Task: estimate the MACE-MPA-0 (machine-learned potential) result for Mg$_{4}$Ag$_{6}$InHg (space group P2$_{1}$/m) (2 + 2 superlattice).
Answer: bulk modulus 62 GPa

Task: estimate the PBEsol result for Cu$_{3}$Ag$_{3}$Al$_{2}$ (space group Pmm2) (1 + 1 superlattice).
Answer: bulk modulus 131 GPa

Q: What does SevenNet-l3i5 (machine-learned potential) give for Ti2ON (space group P-62m) (1 + 1 superlattice)?
A: The bulk modulus is 172 GPa.

Q: What does AFQMC give for rock-salt KCl (space group Fm-3m)?
A: The bulk modulus is 21 GPa.
In experiments on it, the bulk modulus is 18 GPa (NaCl type).

Q: What does MACE-MPA-0 (machine-learned potential) give for Hf$_{3}$Nb$_{3}$Si$_{2}$ (space group R-3) (2 + 2 superlattice)?
A: The bulk modulus is 163 GPa.

Task: estimate the PET-MAD-S 1.6 (machine-learned potential) result for V$_{4}$C$_{2}$SnGe (space group P-6m2) (1 + 1 superlattice).
Answer: bulk modulus 147 GPa

Q: What does MACE-MPA-0 (machine-learned potential) give for Ni$_{4}$CuAgPb$_{2}$ (space group Pmm2) (1 + 1 superlattice)?
A: The bulk modulus is 103 GPa.

Task: estimate the r2SCAN result for HfAuIn (space group F-43m).
Answer: bulk modulus 127 GPa